DFT results

Q: What does MACE-MPA-0 (machine-learned potential) give for the (110) facet of rock-salt NpSe (12.1 Å thick film)?
A: The surface energy σ is 1.08 J/m^2.

Q: What does PBEsol give for the (100) facet of C₃NbSi₂ (space group Imm2) (9.4 Å thick film)?
A: The surface energy σ is 2.03 J/m^2.

Q: What does PET-OMat-S (machine-learned potential) give for the (100) facet of Au₄Cu₃InSn₄ (space group C2/m) (6.6 Å thick film)?
A: The surface energy σ is 0.54 J/m^2.

Task: estimate the r²SCAN result for the (100) facet of AlLaZn₃ (space group I4mm) (8.6 Å thick film).
Answer: surface energy σ 1.24 J/m^2

Task: estimate the EAM (force field) result for the (100) facet of Ag₃Au₈ (space group C2/m) (8.8 Å thick film).
Answer: surface energy σ 1.17 J/m^2

Q: What does PBEsol give for the (10-10) surface of Zr3NiCu2Al3 (space group P-62m) (22.5 Å film)?
A: The surface energy σ is 2.21 J/m^2.

Q: What does r²SCAN give for the (100) facet of Ge₂Hf₃Ni (space group Pnma) (10.6 Å thick film)?
A: The surface energy σ is 1.91 J/m^2.

Q: What does r²SCAN give for the (110) facet of CNbTa₃ (space group C2/m) (6.3 Å thick film)?
A: The surface energy σ is 3.28 J/m^2.

Q: What does HSE06 give for the (101) facet of Al₅Cu (space group P4/mmm) (8.2 Å thick film) (remark: doubtful: it includes the strain energy of another functional's geometry)?
A: The surface energy σ is 1.12 J/m^2.

Task: estimate the HSE06 result for the (100) surface of KAg2PSe4 (space group I-42m) (10.3 Å film).
Answer: surface energy σ 0.14 J/m^2

Q: What does LDA give for the (001) facet of BaCuSn₂ (space group Cmcm) (6.9 Å thick film) (remark: doubtful: it includes the strain energy of another functional's geometry)?
A: The surface energy σ is 0.91 J/m^2.

Task: estimate the rVV10 result for the (0001) facet of Li₂SiZn (space group P6₃/mmc) (16.3 Å thick film).
Answer: surface energy σ 0.52 J/m^2

Task: estimate the MACE-MPA-0 (machine-learned potential) result for the (112̄0) facet of CrHfN₃Ti (space group P3m1) (7.7 Å thick film) (remark: not the ground state).
Answer: surface energy σ 2.20 J/m^2

Task: estimate the PET-OMat-S (machine-learned potential) result for the (100) facet of B₂HfNi₂ (space group I4/mmm) (5.1 Å thick film).
Answer: surface energy σ 2.75 J/m^2

Task: estimate the PBEsol result for the (10-11) surface of ScCr6Ge6 (space group P6/mmm) (3.8 Å film) (remark: doubtful: the cells may be in different spin or electronic states, so their differences needn't come from the stated change).
Answer: surface energy σ 1.70 J/m^2

Task: estimate the r²SCAN result for the (0001) surface of TaSn2 (space group P6422) (12.3 Å film).
Answer: surface energy σ 1.30 J/m^2

Task: estimate the r²SCAN+rVV10 result for the (110) facet of FeSi₂ (space group Fm3̄m) (5.7 Å thick film) (remark: doubtful: it includes the strain energy of another functional's geometry).
Answer: surface energy σ 1.90 J/m^2

Task: estimate the r²SCAN+rVV10 result for the (110) facet of CoTi₂Zn (space group P4/mmm) (10.6 Å thick film).
Answer: surface energy σ 1.80 J/m^2

Q: What does PET-OMat-S (machine-learned potential) give for the (112̄0) facet of GeNi₂Sr (space group R3̄m) (6.1 Å thick film)?
A: The surface energy σ is 1.05 J/m^2.

Q: What does r²SCAN give for the (110) facet of MnNb₄Ta₃ (space group P4/mmm) (11.3 Å thick film) (remark: doubtful: the cells may be in different spin or electronic states, so their differences needn't come from the stated change)?
A: The surface energy σ is 2.43 J/m^2.

Task: estimate the MACE-MPA-0 (machine-learned potential) result for the (110) surface of Ti5NiGa4 (space group P4/mmm) (3.9 Å film).
Answer: surface energy σ 1.45 J/m^2

Task: estimate the GAM result for the (010) surface of MoAs2 (space group C2/m) (6.6 Å film) (remark: doubtful: it includes the strain energy of another functional's geometry).
Answer: surface energy σ 1.14 J/m^2

Q: What does HSE12 give for the (001) surface of BaZnCl4 (space group Pbcn) (3.4 Å film) (remark: doubtful: it includes the strain energy of another functional's geometry)?
A: The surface energy σ is 0.19 J/m^2.

Task: estimate the r²SCAN result for the (010) facet of C₄HfNbTi₂ (space group Cm) (4.7 Å thick film).
Answer: surface energy σ 3.80 J/m^2